Computed values

Q: What does rev-vdW-DF2 give for BF2/Ir(211) (remark: this method missed its lab check)?
A: The formation energy relative to HF(g), BH3(g) and H2(g) is -3.95 eV.

Task: estimate the r²SCAN+rVV10//rev-vdW-DF2 result for SiH3/Mo(111) (remark: the same calculation in rev-vdW-DF2 missed its lab check).
Answer: reaction energy of formation from gaseous SiH4 and gaseous H2 -2.98 eV